{"compound": "single Ni interstitial in densified amorphous SiO₂", "system": "q = +1, cell-to-cell mean", "method": "DD-PBE0 on r2SCAN geometries", "remark": "not checked against measurements; the glass is a bond-switching model", "Em for migration 10 Å away from the lowest-energy site [eV]": 0.60}
{"compound": "hydroxylated α-cristobalite SiO₂(101) (single silanols, 4.9 OH/nm²)", "system": "band of the O-H stretch of hydrogen-bonded OH bonded to Si (one mode per cell) at the reacting site after the step O-MoOCl3* + NH3 → O-MoOCl2(NH2)* + HCl (earlier: MoOCl4 binds at O-H and loses Cl as HCl), 1.6 nm² per periodic cell", "method": "PBEsol", "remark": "not checked against measurements; the product may have lower forms; rough, from few k-points", "absolute IR intensity A per cell (E ∥ surface, both directions summed) [km/mol]": 1200}
{"compound": "rhodium (111) surface, bare before adsorption, with 1.3 × 10¹⁴ S atoms/cm² adsorbed", "system": "removal of one surface atom as Rh(g), 0.75 nm² slab cell", "method": "RPBE//r2SCAN+rVV10", "remark": "not checked against measurements; an upper bound; its electronic state is in doubt; r2SCAN+rVV10's magnetism here may be an artefact", "energy required for removal at the least strongly held site found, any ligands being taken from the surface [eV]": 6.51}
{"compound": "reaction Ta(NH2)(Cp)* → Ta(NH2)* + (Cp)* on N-terminated ε-TaN(10-11)", "method": "harmonic transition-state theory on optB88-vdW//rev-vdW-DF2", "remark": "the same calculation in rev-vdW-DF2 missed its lab check on barriers; the saddle has no imaginary mode on a rigid slab; the surface itself rearranges", "log10(kf/s⁻¹) at 200 °C": -10.7, "log10(kf/s⁻¹) at 300 °C": -6.6, "log10(kf/s⁻¹) at 400 °C": -3.6, "log10 of the reverse rate constant in s⁻¹ at 300 °C, per site at unit coverages": 0.2}
{"compound": "bare wurtzite ZnO(10-10)", "system": "ordered monolayer of the thiol C11H22S (R-SH → RS* + H*, R = undec-10-enyl, H* on a surface anion), 2.98 molecules per nm², 1 per cell", "method": "BEEF-vdW on rev-vdW-DF2 geometries", "remark": "this kind of calculation missed its lab check; such changes were mostly too negative", "ΔWF upon coating (vacuum-level offset, band bending not included) [eV]": -0.95}
{"compound": "a shorted capacitor of polar (Pca21) ZrO2 (111) between Ru(0001) electrodes", "system": "6 cation planes thick, hcp Ru strained to fit the film, abrupt single-domain model, polarization counted from cubic fluorite, with 1/2 O removed and 1/2 N added for each outermost cation at its top interface, at the bottom electrode", "method": "r2SCAN+rVV10", "remark": "this method missed its lab check; includes any change in the interface's bonding", "switching-induced shift of the electron injection barrier (P away from minus toward the electrode) [eV]": -0.28, "effective screening length λ_eff [angstrom]": -0.037}
{"compound": "single platinum adatom on copper (100) subjected to 1.5% in-plane biaxial compression", "method": "transition-state theory on r2SCAN+rVV10", "remark": "not checked against measurements", "k_hop per path along the easiest direction (T = 25 °C) [s⁻¹]": 0.00013, "k_hop per path along the easiest direction (T = 100 °C) [s⁻¹]": 0.24, "k_hop per path along the easiest direction (T = 250 °C) [s⁻¹]": 1300, "k_hop per path along the easiest direction (T = 400 °C) [s⁻¹]": 150000}
{"compound": "amorphous Ga2O3", "system": "O atom (bonded to 3 Ga; 3.56 Å from the defect) at an O vacancy holding two H (charge +2; as one H on metal and a hydroxyl; the missing O was bonded to 3 Ga; nearest metals Ga at 1.7 Å, Ga at 2.1 Å, Ga at 2.9 Å, Ga at 3.3 Å and Ga at 3.4 Å)", "method": "r2SCAN", "remark": "such values missed their lab check; a learned potential made the glass", "C_Q(¹⁷O) [MHz]": -5.36, "ηQ": 0.83}
{"compound": "chlorinated rutile TiO2(110), with 2.6 terminal Cl and 2.6 bridging Cl per nm²", "system": "surface Ti atom (bonded to 5 O, and to O of the adsorbate; 2.5 Å below the adsorbate-free surface's top heavy atom) beside intact adsorbed HCOOH, adsorbed at an areal density of 0.87/nm²", "method": "r2SCAN ΔSCF on r2SCAN+rVV10 geometries", "remark": "its lab check passed, but had no case like this; the substrate's Ti line converged slowly; less sure for a transition metal in a compound", "initial-state contribution to the Ti 2p3/2 core-level shift relative to the substrate peak [eV]": 0.13}
{"compound": "*N₂O → *N₂ + *O on N(CH₃)₂*-precovered Mo(110), 4.5 N(CH₃)₂* nm⁻²", "system": "slab cell with a surface area of 1.12 nm²", "method": "r2SCAN+rVV10//rev-vdW-DF2", "remark": "the same calculation in rev-vdW-DF2 missed its lab check on clean surfaces' barriers; an adsorbed state may be short-lived; it may split as it lands; the barrier may be far too high, as the path may not begin at the reactant's lowest pose; the barrier may be far too high, as the top wasn't joined to the reactant; no saddle, as the path falls straight to the products", "maximum energy along the proposed reaction path, relative to the adsorbed reactant [eV]": 0.25}
{"compound": "O vacancy with extra H and F, near the a-SiO₂/a-InGaZnO₄ interface", "system": "z = 1.2 Å into amorphous InGaZnO₄, with z = 0 at interface 2", "method": "r2SCAN", "remark": "one site in one model; one charge is only metastable; the glass itself may hold the carrier; the same calculation in HSE06 missed its lab check", "thermodynamic transition level ε(+2/+1) relative to the valence band maximum of amorphous InGaZnO₄ [eV]": 2.27, "thermodynamic transition level ε(+2/0) relative to the valence band maximum of amorphous InGaZnO₄ [eV]": 1.85}
{"compound": "TaH₃Br₂ + BH₃ → TaH₄Br + BH₂Br (gas-phase ligand exchange)", "method": "collision-limit rate theory on PW6B95-D3(BJ)//ωB97X-D3(BJ)", "remark": "not checked against measurements; no saddle was found, and the real rate may be far lower; the pair may be trapped as a complex", "upper bound on log10(k∞/cm³ molecule⁻¹ s⁻¹) at 100 °C": -24.9, "upper bound on log10(k∞/cm³ molecule⁻¹ s⁻¹) at 200 °C": -21.3, "upper bound on log10(k∞/cm³ molecule⁻¹ s⁻¹) at 300 °C": -19.0, "upper bound on log10(k∞/cm³ molecule⁻¹ s⁻¹) at 400 °C": -17.4}